Relaxed structures from a DFT study of the reaction O-H* + O-B(OEt)2* → (O)2B(OEt)* + EtOH (later ligand exchange; following O-H* + B(OEt)3 → O-B(OEt)2* + EtOH; the grafted B is bonded to one O of the surface) on amorphous SiO2 with 4.1 OH per nm²

They can include metastable forms, forms that only their symmetry keeps from distorting, and reference structures, such as a clean host or a free molecule. Many lattices were held, and may come from another functional. Learned potentials proposed many of the starting structures, and made any amorphous part.

A slab (1 B, 2 C, 15 H, 61 O and 29 Si atoms), relaxed in r2SCAN+rVV10 with the first 34 atoms held:
108
Lattice="12.0481 0 0 -0.1842 12.0409 0 0 0 27.5" pbc="T T F"
H 6.495 8.504 6
H 1.397 2.37 6.221
H 5.891 4.253 6.189
H 11.44 11.547 6.235
O 0.269 11.591 6.618
O 0.771 2.226 6.933
O 8.161 3.645 7.092
H 10.633 4.226 7.212
Si 6.606 3.958 7.436
Si 6.571 8.685 7.449
Si 0.771 0.764 7.654
O 7.192 10.182 7.743
H 2.94 4.14 7.884
Si 9.444 3.98 8.027
O 5.941 2.668 8.148
O 7.549 7.546 8.092
O 5.076 8.57 8.086
O 2.237 0.405 8.21
O 6.488 5.182 8.481
O 9.145 0.083 8.704
O 11.695 0.874 8.784
O 9.067 5.368 8.81
O 3.884 10.753 8.875
O 9.703 2.679 8.951
Si 7.654 6.183 8.968
Si 7.948 10.878 9
Si 3.326 0.06 9.347
Si 10.2 1.178 9.301
Si 4.285 9.267 9.312
O 8.806 9.659 9.647
O 2.968 8.441 9.835
O 6.863 11.426 10.101
O 5.329 9.28 10.562
O 2.308 11.819 10.685
Si 3.014 4.295 9.331
O 3.004 5.892 9.463
O 4.472 1.165 9.66
Si 5.368 2.516 9.674
O 4.385 3.75 9.989
O 1.807 3.594 10.16
O 7.301 6.423 10.528
Si 2.852 7.021 10.577
O 6.523 2.621 10.827
O 10.34 1.087 10.904
Si 9.205 9.472 11.211
O 1.413 6.793 11.295
O 11.724 3.271 11.55
O 10.695 9.984 11.489
O 4.14 7.027 11.577
Si 1.293 3.312 11.674
O 8.999 7.955 11.695
Si 7.108 11.483 11.705
O 9.038 3.174 11.78
Si 10.447 2.355 11.917
Si 7.649 7.088 11.948
Si 4.96 8.404 11.913
Si 7.603 2.435 12.033
Si 2.014 0.285 12.143
O 7.945 0.857 12.07
O 8.193 10.363 12.103
O 1.951 1.919 12.222
O 0.336 11.788 12.372
O 6.408 7.999 12.498
O 1.679 4.573 12.655
O 5.862 11.276 12.712
Si 1.179 6.125 12.762
O 3.957 9.252 12.849
Si 11.434 10.571 12.801
O 7.946 6.03 13.13
O 0.248 9.316 13.348
O 2.773 11.629 13.268
O 10.723 1.821 13.408
O 11.709 6.16 13.358
O 7.151 2.778 13.552
O 1.967 7.172 13.738
O 10.36 11.212 13.859
Si 3.375 10.282 13.957
Si 1.184 8.468 14.371
H 8.009 10.332 14.441
Si 5.965 11.253 14.365
Si 10.315 0.675 14.475
O 9.687 7.334 14.621
Si 8.31 6.443 14.663
Si 11.159 6.7 14.807
O 6.237 0.716 14.897
O 8.782 0.993 14.862
Si 7.385 1.849 14.894
O 2.289 9.511 14.891
O 7.142 10.24 14.858
O 4.584 10.667 14.938
H 7.014 8.18 15.249
O 7.144 7.235 15.426
O 0.142 7.797 15.427
O 8.679 5.083 15.481
O 11.283 0.726 15.77
O 11.032 5.443 15.842
B 9.865 4.77 16.09
O 7.197 2.677 16.248
H 11.186 1.486 16.349
H 7.912 3.241 16.564
O 9.823 3.732 16.969
H 11.812 3.179 17.22
C 10.942 3.455 17.832
H 10.242 1.454 18.274
H 11.215 4.372 18.363
C 10.546 2.365 18.796
H 11.386 2.12 19.449
H 9.708 2.691 19.415

A slab (1 B, 2 C, 15 H, 61 O and 29 Si atoms), relaxed in r2SCAN+rVV10 with the first 34 atoms held:
108
Lattice="12.0481 0 0 -0.1842 12.0409 0 0 0 27.5" pbc="T T F"
H 6.495 8.504 6
H 1.397 2.37 6.221
H 5.891 4.253 6.189
H 11.44 11.547 6.236
O 0.269 11.59 6.618
O 0.771 2.226 6.933
O 8.161 3.645 7.092
H 10.634 4.226 7.212
Si 6.606 3.958 7.436
Si 6.571 8.685 7.449
Si 0.771 0.764 7.654
O 7.192 10.182 7.744
H 2.94 4.14 7.884
Si 9.444 3.98 8.027
O 5.941 2.668 8.148
O 7.549 7.546 8.092
O 5.076 8.57 8.086
O 2.237 0.405 8.21
O 6.488 5.182 8.481
O 9.145 0.083 8.704
O 11.695 0.874 8.784
O 9.067 5.368 8.81
O 3.884 10.753 8.875
O 9.703 2.679 8.951
Si 7.654 6.183 8.968
Si 7.948 10.878 9
Si 3.326 0.06 9.346
Si 10.2 1.178 9.301
Si 4.285 9.267 9.312
O 8.806 9.659 9.647
O 2.968 8.441 9.835
O 6.863 11.426 10.101
O 5.329 9.28 10.562
O 2.308 11.819 10.685
Si 3.014 4.299 9.33
O 3.019 5.896 9.456
O 4.472 1.163 9.659
Si 5.363 2.515 9.667
O 4.38 3.746 9.991
O 1.802 3.611 10.161
O 7.31 6.422 10.531
Si 2.857 7.02 10.572
O 6.532 2.623 10.798
O 10.344 1.092 10.904
Si 9.196 9.477 11.216
O 1.413 6.791 11.278
O 11.724 3.275 11.55
O 10.679 10.007 11.503
O 4.138 7.029 11.58
Si 1.293 3.321 11.675
O 8.999 7.959 11.707
Si 7.104 11.491 11.706
O 9.039 3.183 11.767
Si 10.447 2.362 11.916
Si 4.964 8.402 11.915
O 7.953 0.865 12.049
Si 7.604 2.441 12.004
Si 7.656 7.079 11.957
Si 2.011 0.293 12.139
O 8.176 10.36 12.106
O 1.957 1.928 12.216
O 0.329 11.81 12.37
O 6.408 7.981 12.508
O 1.67 4.583 12.659
Si 1.172 6.137 12.748
O 5.86 11.309 12.722
Si 11.42 10.602 12.811
O 3.969 9.256 12.853
O 7.958 6.009 13.131
O 11.696 6.189 13.327
O 2.767 11.63 13.263
O 10.709 1.84 13.413
O 0.236 9.346 13.355
O 7.11 2.794 13.503
O 1.954 7.191 13.721
O 10.356 11.248 13.876
Si 3.376 10.288 13.955
Si 1.175 8.485 14.363
Si 5.956 11.278 14.377
Si 10.273 0.71 14.487
H 8.006 10.367 14.485
Si 8.33 6.371 14.675
O 9.676 7.301 14.651
O 8.726 1.02 14.825
Si 11.167 6.699 14.792
O 6.204 0.743 14.917
Si 7.337 1.888 14.86
O 2.289 9.515 14.887
O 7.129 10.267 14.875
O 4.575 10.681 14.941
H 6.949 8.02 15.297
O 0.134 7.806 15.417
O 8.74 4.997 15.474
O 7.144 7.09 15.48
O 11.179 0.802 15.821
O 11.083 5.424 15.802
B 9.953 4.702 16.076
O 7.16 2.791 16.168
H 7.606 3.649 16.164
H 10.932 1.509 16.425
O 9.977 3.668 16.948
H -0.009 3.58 17.227
C 11.119 3.496 17.814
H 11.041 2.479 18.21
H 11.181 5.516 18.564
C 11.093 4.496 18.945
H 10.167 4.408 19.517
H 11.935 4.316 19.618

A slab (1 B, 2 C, 15 H, 61 O and 29 Si atoms), relaxed in r2SCAN+rVV10 with the first 34 atoms held:
108
Lattice="12.0481 0 0 -0.1842 12.0409 0 0 0 27.5" pbc="T T F"
H 6.495 8.504 6
H 1.397 2.37 6.221
H 5.891 4.253 6.189
H 11.44 11.547 6.235
O 0.269 11.591 6.618
O 0.771 2.226 6.933
O 8.161 3.645 7.092
H 10.633 4.226 7.212
Si 6.606 3.958 7.436
Si 6.571 8.685 7.449
Si 0.771 0.764 7.654
O 7.192 10.182 7.743
H 2.94 4.14 7.884
Si 9.444 3.98 8.027
O 5.941 2.668 8.148
O 7.549 7.546 8.092
O 5.076 8.57 8.086
O 2.237 0.405 8.21
O 6.488 5.182 8.481
O 9.145 0.083 8.704
O 11.695 0.874 8.784
O 9.067 5.368 8.81
O 3.884 10.753 8.875
O 9.703 2.679 8.951
Si 7.654 6.183 8.968
Si 7.948 10.878 9
Si 3.326 0.06 9.347
Si 10.2 1.178 9.301
Si 4.285 9.267 9.312
O 8.806 9.659 9.647
O 2.968 8.441 9.835
O 6.863 11.426 10.101
O 5.329 9.28 10.562
O 2.308 11.819 10.685
Si 3.014 4.298 9.33
O 3.019 5.895 9.455
O 4.472 1.163 9.66
Si 5.364 2.515 9.667
O 4.381 3.746 9.99
O 1.802 3.611 10.16
O 7.309 6.421 10.531
Si 2.856 7.02 10.572
O 6.534 2.623 10.798
O 10.346 1.092 10.904
Si 9.197 9.474 11.215
O 1.412 6.79 11.276
O 10.681 10.005 11.494
O 11.727 3.273 11.555
O 4.138 7.029 11.579
Si 1.295 3.322 11.675
O 9 7.957 11.706
Si 7.106 11.49 11.706
O 9.042 3.18 11.775
Si 10.45 2.359 11.92
Si 4.964 8.402 11.914
O 7.956 0.863 12.049
Si 7.606 2.438 12.005
Si 7.657 7.078 11.957
Si 2.013 0.295 12.139
O 8.177 10.358 12.106
O 1.961 1.929 12.215
O 0.33 11.812 12.368
O 6.409 7.982 12.506
O 1.674 4.584 12.657
Si 1.173 6.138 12.748
O 5.864 11.308 12.724
O 3.969 9.259 12.85
Si 11.422 10.601 12.802
O 7.957 6.008 13.131
O 11.699 6.186 13.33
O 0.241 9.346 13.343
O 2.77 11.634 13.263
O 10.714 1.833 13.416
O 7.108 2.789 13.504
O 1.957 7.193 13.719
O 10.352 11.242 13.862
Si 3.377 10.29 13.953
Si 1.176 8.488 14.357
Si 5.958 11.276 14.378
Si 10.27 0.7 14.483
H 8.005 10.357 14.475
O 9.674 7.306 14.642
Si 8.328 6.377 14.674
O 8.726 1.017 14.826
Si 11.165 6.705 14.792
O 6.207 0.739 14.924
Si 7.337 1.886 14.862
O 2.286 9.521 14.883
O 7.132 10.263 14.875
O 4.577 10.679 14.94
H 6.962 8.042 15.29
O 0.132 7.815 15.409
O 8.735 5.008 15.485
O 7.139 7.106 15.466
O 11.168 0.771 15.825
O 11.079 5.437 15.809
B 9.95 4.713 16.084
O 7.166 2.791 16.169
H 7.603 3.654 16.161
H 10.852 1.39 16.49
O 9.981 3.686 16.962
H 11.971 3.106 17.109
C 11.168 3.473 17.758
H 11.497 4.428 18.176
H 10.466 1.54 18.459
C 10.835 2.49 18.854
H 11.726 2.282 19.449
H 10.061 2.894 19.51
